Compound, Space group, Case, Method, Remark, Result
HfTa₃Nb₂N₆, P3m1, "neutral N self-interstitial (Nᵢ), simulation box of 48 atoms", BEEF-vdW, -, density of states within about 0.4 eV of the Fermi level 0.229 states/eV per atom
chalcopyrite ZnGeP₂, I4̄2d, "substitutional Nb on the Zn site (Nb_Zn), 1 out of 8", r2SCAN meta-GGA, doubtful, net spin moment of the cell 0.997 μB
Cs₄PtO₄ (001) surface, I4/m, thickness t = 8.8 Å, r2SCAN meta-GGA, doubtful: the gap is so narrow that the bands may be crossed or inverted, calculated smallest direct gap 0.049 eV
ordered Hf₀.₂₅Zr₀.₇₅TiN, Pm, "neutral N vacancy defect (Vac_N) (next to 5 Ti and 1 Zr), simulation box of 24 atoms", r2SCAN meta-GGA, -, density of states within about 0.4 eV of the Fermi level 0.563 states/eV per atom
NiAs-type TiSe, P63/mmc, "Y substituting for Ti, 1 in 18", GAM, -, density of states within about 0.4 eV of the Fermi level 0.586 states/eV per atom
Hf₆CoGa₂, P6̄2m, "substitutional Mo on the Hf site (Mo_Hf) (13-fold site), Mo doping level: 16.7%", GGA-PBEsol, -, density of states within about 0.4 eV of the Fermi level 0.936 states/eV per atom
WCo₂Ni (100) surface, I4/mmm, thickness t = 3.6 Å, r2SCAN+rVV10, -, calculated band gap 0.00 eV
Zr₂AlC, R3̄m, "neutral Zr vacancy defect (Vac_Zr), pure-element reservoirs, 28-atom supercell", TM, doubtful: it includes the strain energy of another functional's geometry, defect formation energy 5.80 eV
ζ′-Au₅Sn, -, "substitutional Y on the Sn site (Y_Sn), 1 out of 4", GGA-PBEsol, doubtful, substitution energy -2.22 eV
Hf₄Ag₃AuCu₁₆, P4̄3m, -, r2SCAN meta-GGA, -, density of states within about 0.4 eV of the Fermi level 0.416 states/eV per atom; energy of mixing from HfAuCu4 and HfAgCu4 in the F-43m structure -0.973 meV/atom
LaCoC, P4₂/mmc, "neutral Co vacancy defect (Vac_Co), simulation box of 24 atoms", r2SCAN meta-GGA, -, density of states within about 0.4 eV of the Fermi level 0.582 states/eV per atom
Fe₄Al₃, -, "(001) slab, roughly 10 Å in thickness, corresponding to a {100} face of the cubic parent", HSE06 hybrid DFT, doubtful, work function 3.61 eV
Pb₂SnBr₆, R3̄m, -, rev-vdW-DF2, -, calculated widest gap near the Fermi level 1.956 eV; calculated gap between filled and empty levels 1.956 eV
CaYSeS (112̄0) surface, R3m, thickness t = 7.9 Å, DFT-LDA, doubtful: it includes the strain energy of another functional's geometry, surface energy 1.18 J/m2
BiSb₃Te₆ (100) surface, Imm2, thickness t = 6.5 Å, HSE06 hybrid DFT, doubtful: it includes the strain energy of another functional's geometry, surface energy 0.16 J/m2
SrMg₂AuGa (100) surface, I4mm, thickness t = 6.6 Å, HSE06 hybrid DFT, -, calculated band gap 0.00 eV
ZrAgCu, P6̄m2, "neutral Zr-on-Ag antisite (Zr_Ag), pure-element reservoirs, 36-atom supercell", GGA-PBEsol, -, defect formation energy 1.32 eV
Ag₈Ga (110) surface, I4/mmm, thickness t = 12.1 Å, r2SCAN+SOC, -, density of states within about 0.2 eV of the Fermi level 0.305 states/eV per atom
Y₂PdGa (110) surface, P4/mmm, thickness t = 12.4 Å, HSE06 hybrid DFT, doubtful, density of states within about 0.2 eV of the Fermi level 0.504 states/eV per atom
In2S2Se, C2/c, "Hg substituting for In, 1 in 12", r2SCAN+SOC, -, calculated widest gap near the Fermi level 0.528 eV; calculated gap between filled and empty levels 0.000 eV
A15 V₃Ge, Pm3̄n, "substitutional Cr on the Ge site (Cr_Ge), Cr doping level: 12.5%", HSE06 hybrid DFT, -, density of states within about 0.4 eV of the Fermi level 0.788 states/eV per atom
CoNi₄Si₁₀ (100) surface, I4/m, thickness t = 8.5 Å, HSE06 hybrid DFT, -, work function 4.91 eV
Sn₃AsTe₂, -, "(110) slab, ca. 12 Å thick, in the ordered crystal's own setting", HSE12s, -, calculated band gap 0.00 eV
KBiO2, C2/c, "(100) surface, 9.6 Å film", HSE06 hybrid DFT, -, calculated smallest direct gap 3.144 eV